Computed values

| crystal | symmetry | method | volume per atom [Å³/atom] |
|---|---|---|---|
| Ga3Al5Sb7As | P1 | PBE | 29.3 |
| InAl2AsBi2 | Cm, #8 | PBE | 31.6 |